Computed values

AlGaV2Se8 in C2 by PET-MAD-S 1.6 (machine-learned potential) -> average volume per atom 27.0 Å³ per atom